Calculated properties

biaxially strained (−1.5%) clean Si(001)-(2×1), neutral Ge atom on Si's site, 2.29 nm² cell / RPBE//r2SCAN+rVV10 (remark: r2SCAN+rVV10 missed its lab check) / ΔE_seg (L9 → L1, surface layer), <0 favourable -0.45 eV / segregation energy from layer 9 to layer 2, negative if favorable -0.04 eV / energy of the atom in the third layer between the dimer rows relative to the ninth layer -0.05 eV / layer-9-to-layer-3 segregation energy, beneath-dimer-row position, negative values favour segregation 0.02 eV / fourth-layer segregation energy between the dimer rows, referenced to the ninth layer, negative if favourable -0.05 eV / energy change on moving the atom from the ninth to the fourth layer, beneath a dimer row 0.02 eV
full-Heusler LuPd2Sn, r2SCAN structure / r2SCAN + Boltzmann transport with a constant relaxation time (remark: this method missed its lab check on Hall coefficients for a constant mean free path) / low-field ordinary Hall constant at 295 K (positive if hole-like) 3.39 ×10⁻¹⁰ m³/C
chlorinated monoclinic HfO2(-111), with 2.3 terminal Cl and 6.9 bridging Cl per nm², etch step *HfCl2 + *O + HF(g) + HF(g) → *HfCl2-F + *O-H + HF(g) (HF splitting its H-F bond over HfCl2 and O, with a second HF as the proton's relay), at a site where one Hf atom starts bonded to O at 1.98, O at 2.03, O at 2.06, O at 2.17, O at 2.31, Cl at 2.42, Cl at 2.73 Å, 1.31 nm² cell / transition-state theory on RPBE//r2SCAN+rVV10 (remark: not checked against measurements; a higher saddle may lie on the way; includes the strain of a crowded layer) / log10(k/s⁻¹) from the adsorbed state at 25 °C -24.1
O vacancy near the interface of La-doped HfO2/SiO2 on Si(001), 1.8 Å into the amorphous HfO2 from interface 2, the first interface of SiO2 with HfO2, total charge +1, reaction: H in the O vacancy → the vacancy + H on a nearby anion / r2SCAN + transition-state theory with a kT/h prefactor (remark: one path at one site in one model; not checked against measurements) / base-10 logarithm of the zero-point-corrected forward rate in s⁻¹ at 125 °C -27.1 / base-10 logarithm of the zero-point-corrected forward rate in s⁻¹ at 400 °C -10.5